beta-molybdenum disilicide, +2% (0001) biaxial strain
functional: DFT-PBE
out-of-plane strain normal to (0001): -1.137 %

GaScAl2O6 in R3, rhombohedral, -1.5% (0001) biaxial strain
functional: DFT-PBEsol
out-of-plane strain normal to (0001): 1.108 %

β-quartz silicon dioxide, -1% (0001) biaxial strain
functional: DFT-PBE
out-of-plane strain normal to (0001): 1.175 %

Zr5C2N3 in R-3m, rhombohedral, +2.4% (0001) biaxial strain
functional: DFT-PBEsol
out-of-plane strain normal to (0001): -1.505 %

Pb5Ge11 in P3m1, +3% biaxial strain in the (0001) plane
functional: DFT (r2SCAN)
out-of-plane strain normal to (0001): -1.232 %

LiSbTe2 in R-3m, rhombohedral, -2% (0001) biaxial strain
functional: DFT-PBE
out-of-plane strain normal to (0001): 1.608 %

WMoS4 in P-6m2, -1.5% biaxial strain in the (0001) plane
functional: PBE+D3(BJ)
out-of-plane strain normal to (0001): 0.515 %

AsMn2SbO6 in R3m, rhombohedral, -1.5% (0001) biaxial strain
functional: DFT-PBE
out-of-plane strain normal to (0001): 1.135 %

ZnCdGaAl3O8 in R3m, rhombohedral, -0.75% (0001) biaxial strain
functional: DFT-PBEsol
out-of-plane strain normal to (0001): 0.522 %

La4ZrSi2O12 in R-3, -1.6% biaxial strain in the (0001) plane
functional: DFT (r2SCAN)
out-of-plane strain normal to (0001): 1.256 %

paraelectric LN, -0.5% (0001) biaxial strain
functional: DFT-PBE
out-of-plane strain normal to (0001): 0.368 %

IrCo in P6_3/mmc, hexagonal, +3.6% (0001) biaxial strain
functional: DFT-PBE
remark: not the ground state
out-of-plane strain normal to (0001): -1.746 %

TaSi4C5 in P3m1, trigonal, -0.75% (0001) biaxial strain
functional: DFT (r2SCAN)
out-of-plane strain normal to (0001): 0.272 %

4H-strontium manganite in P6_3/mmc, hexagonal, -3% (0001) biaxial strain
functional: DFT-PBE
remark: not the ground state
out-of-plane strain normal to (0001): 1.564 %

WMoS3Se in P3m1, trigonal, +1.6% (0001) biaxial strain
functional: PBE+D3(BJ)
out-of-plane strain normal to (0001): -0.537 %

VNbSe4 in P-6m2, -1.6% biaxial strain in the (0001) plane
functional: PBE+D3(BJ)
out-of-plane strain normal to (0001): 0.677 %

indium(III) nitride, -0.8% (0001) biaxial strain
functional: DFT (LDA)
out-of-plane strain normal to (0001): 0.670 %

PbSnAs2 in R3m, +0.8% biaxial strain in the (0001) plane
functional: PBE+D3(BJ)
out-of-plane strain normal to (0001): -0.566 %

In3Te2S in P-3m1, -1.5% biaxial strain in the (0001) plane
functional: DFT (r2SCAN)
out-of-plane strain normal to (0001): 1.885 %

Ta3NbC4 in R-3m, rhombohedral, +1.5% (0001) biaxial strain
functional: DFT (LDA)
out-of-plane strain normal to (0001): -1.167 %

InGaPAs in R3m, rhombohedral, +1% (0001) biaxial strain
functional: DFT-PBEsol
out-of-plane strain normal to (0001): -0.531 %

BiRuO3 in R3c, rhombohedral, -1.2% (0001) biaxial strain
functional: DFT-PBE
out-of-plane strain normal to (0001): 2.180 %

2H-WSe2 in P63/mmc, -1.2% biaxial strain in the (0001) plane
functional: PBE+D3(BJ)
out-of-plane strain normal to (0001): 0.471 %

hexagonal GST-147, +1% (0001) biaxial strain
functional: rVV10
out-of-plane strain normal to (0001): -1.073 %